aluminium monoselenide [No. 160] | r2SCAN+rVV10 | total magnetic moment per atom 0.0 μB/atom
brownmillerite-type C2A | r2SCAN+rVV10 | total magnetic moment per atom 0.0 μB/atom
K₂(SH)I [No. 11] | r2SCAN+rVV10 | total magnetic moment per atom 0.0 μB/atom
CrCoSi [Pnma] | DFT-r2SCAN | total magnetic moment per atom 0.0 μB/atom